DFT results

Calculations on Ge<sub>2</sub>Si<sub>4</sub>Ti<sub>2</sub>W in C222 with DFT-PBEsol yield a formation energy from the elements of -0.51 eV/atom. With DFT (LDA), we obtain for CuGaNb<sub>4</sub> in I422 (remark: doubtful: it includes the strain energy of another functional's geometry) a formation energy from the elements of -0.09 eV/atom. With DFT (LDA), we obtain for Hf<sub>2</sub>N<sub>3</sub>Na in P-3m1 (remark: doubtful: it includes the strain energy of another functional's geometry) a formation energy from the elements of -2.02 eV/atom. Calculations on MgO<sub>16</sub>W<sub>4</sub>Zn<sub>3</sub> in P2 with DFT-PBEsol yield a formation energy from the elements of -2.12 eV/atom. With DFT-r2SCAN, we obtain for AlIr<sub>3</sub>Pb<sub>2</sub> in P4/mmm a formation energy from the elements of 0.08 eV/atom. Calculations on C<sub>2</sub>HfSi in P6<sub>3</sub>mc with RPA@r²SCAN yield a formation energy from the elements of -0.11 eV/atom. Calculations on CdO<sub>5</sub>Sn<sub>2</sub> in Cmcm with DFT (LDA) (remark: doubtful: it includes the strain energy of another functional's geometry) yield a formation energy from the elements of -1.60 eV/atom. With DFT (LDA), we obtain for PtS<sub>2</sub>Se<sub>4</sub>Sn<sub>2</sub> in P3m1 (remark: doubtful: it includes the strain energy of another functional's geometry) a formation energy from the elements of -0.35 eV/atom.